First-principles data

As measured, LaFeO3 (Pnma) has an ordered moment of 4.6 μB (for Fe). HSE predicts that rhombohedral lanthanum iron oxide has a computed Eg^dir of 3.451 eV and a largest on-site spin moment of 4.099 μ_B.
PET-MAD-S 1.6 (machine-learned potential) gives monoclinic Ge₃Si₃N₈ (space group Pm, monoclinic) (+1.6% biaxial strain parallel to (010)) a cell volume per atom of 11.6 A^3/atom.
r²SCAN gives orthorhombic Pb₂ZrNbO₆ (space group Pmm2, orthorhombic) a DOS within ~0.2 eV of EF of 0.263 states/eV per atom.
MACE-MPA-0 (machine-learned potential) gives rhombohedral ScInGa₂O₆ (space group R3, rhombohedral) a heat of formation of -2.31 eV per atom.
GGA-PBE predicts that hexagonal tin monocarbide (space group P6₃mc, hexagonal) has a heat of formation of 0.75 eV per atom.
PET-OMat-S+D3(BJ) (machine-learned potential) gives monoclinic TaNbSb₂O₁₀ (space group Pm, monoclinic) a cell volume per atom of 14.0 A^3/atom.
Experiment gives SiO2 (amorphous, fused silica) a band gap of 9.0 eV (298 K). GGA-PBEsol gives orthorhombic tridymite (silicon(IV) oxide) (space group C222₁, orthorhombic) a computed electronic band gap of 5.58 eV.
r²SCAN gives tetragonal Co₂PdPtCu₄ (space group P4mm, tetragonal) (+1.5% biaxial strain parallel to (001)) a magnetic moment of 0.51 Bohr magnetons per atom.